{"formula": "AgPd4Ca2Sb3", "sg": "P-4m2, no. 115", "xc": "r2SCAN meta-GGA", "ΔEf [eV/atom]": -0.71}